DFT results

- EuCdGeSe4 in Ama2: r²SCAN local spin moment on Eu 6.87 μ_B
- K2EuSiSe5 in P21/c, monoclinic: GGA-PBEsol local spin moment on Eu 6.74 μ_B
- V4O7 in P-1: HSE06+D3 calculated minimum vertical gap between the valence and conduction bands 2.14 eV; vs lab value: band gap 0.15 eV
- defect chalcopyrite ZnIn2Te4: r2SCAN, corrected for spin-orbit coupling heat of formation -0.50 eV atom⁻¹